Simulation summary

tetragonal ScPd₅Zn₂ (#139) was studied in r2SCAN, where its field gradient Vzz (Sc) equals -0.68 ×10²¹ V/m², its field gradient's asymmetry (Sc) equals 0.00, its quadrupole coupling size (Sc) equals 3.60 MHz, its highest NQR line (Sc) equals 0.772 MHz, its field gradient Vzz (Zn) equals -2.05 ×10²¹ V/m² and its field gradient's asymmetry (Zn) equals 0.00.
CaSi(PO4)2 (C2/m) was studied in r2SCAN, where its field gradient Vzz (P) equals -3.17 ×10²¹ V/m² and its field gradient's asymmetry (P) equals 0.06.
Within r2SCAN, trigonal Li₂CeF₆ (#162) is found to have a field gradient Vzz (Li) of -0.018 ×10²¹ V/m², a field gradient's asymmetry (Li) of 0.00, a quadrupole coupling size (Li) of 0.018 MHz, a highest NQR line (Li) of 0.009 MHz, a field gradient Vzz (Ce) of -6.70 ×10²¹ V/m² and a field gradient's asymmetry (Ce) of 0.00.
tetragonal FeNi₃Pd₁₂ (#123) was studied in r2SCAN, where its field gradient Vzz (Fe) equals -1.28 ×10²¹ V/m² and its field gradient's asymmetry (Fe) equals 0.00.
rhombohedral RhPt₂Ge₃ (#167) was studied in r2SCAN, where its field gradient Vzz (Rh) equals -5.60 ×10²¹ V/m², its field gradient's asymmetry (Rh) equals 0.00, its field gradient Vzz (Ge) equals -4.11 ×10²¹ V/m², its field gradient's asymmetry (Ge) equals 0.81, its quadrupole coupling size (Ge) equals 19.5 MHz and its highest NQR line (Ge) equals 3.06 MHz.
monoclinic Ac₂Fe₂Ge₂N (#12) was studied in r2SCAN, where its field gradient Vzz (Ac) equals -9.21 ×10²¹ V/m², its field gradient's asymmetry (Ac) equals 0.77, its field gradient Vzz (Fe) equals 1.84 ×10²¹ V/m², its field gradient's asymmetry (Fe) equals 0.21, its field gradient Vzz (Ge) equals 4.96 ×10²¹ V/m² and its field gradient's asymmetry (Ge) equals 0.22.
KAgGeF6 (P312) was studied in r2SCAN, where its field gradient Vzz (Ge) equals 0.36 ×10²¹ V/m², its field gradient's asymmetry (Ge) equals 0.00, its quadrupole coupling size (Ge) equals 1.70 MHz, its highest NQR line (Ge) equals 0.283 MHz, its field gradient Vzz (F) equals 12.9 ×10²¹ V/m² and its field gradient's asymmetry (F) equals 0.29.
Within r2SCAN+U, monoclinic GaCrF₄ (#15) is found to have a field gradient Vzz (Ga) of -4.31 ×10²¹ V/m², a field gradient's asymmetry (Ga) of 0.41, a quadrupole coupling size (Ga) of 17.8 MHz, a highest NQR line (Ga) of 9.15 MHz, a field gradient Vzz (Cr) of -3.27 ×10²¹ V/m² and a field gradient's asymmetry (Cr) of 0.06.
tetragonal Ag₂AuGa (#123) was studied in r2SCAN, where its field gradient Vzz (Ag) equals -3.27 ×10²¹ V/m² and its field gradient's asymmetry (Ag) equals 0.88.
Within r2SCAN+rVV10, Cs2LaTa6O3Br15 (P-31c) is found to have a field gradient Vzz (Cs) of 0.64 ×10²¹ V/m², a field gradient's asymmetry (Cs) of 0.00, a quadrupole coupling size (Cs) of 0.053 MHz, a highest NQR line (Cs) of 0.011 MHz, a field gradient Vzz (La) of 10.4 ×10²¹ V/m² and a field gradient's asymmetry (La) of 0.00.
trigonal LiAgHfCl₆ (#163) was studied in r2SCAN, where its field gradient Vzz (Hf) equals 0.76 ×10²¹ V/m², its field gradient's asymmetry (Hf) equals 0.00, its quadrupole coupling size (Hf) equals 61.6 MHz, its highest NQR line (Hf) equals 13.2 MHz, its field gradient Vzz (Cl) equals 7.32 ×10²¹ V/m² and its field gradient's asymmetry (Cl) equals 0.70.
SrBiCoRuO6 (Pc) was studied in r2SCAN+U, where its field gradient Vzz (Ru) equals -4.56 ×10²¹ V/m², its field gradient's asymmetry (Ru) equals 0.09, its quadrupole coupling size (Ru) equals 50.7 MHz and its highest NQR line (Ru) equals 15.2 MHz.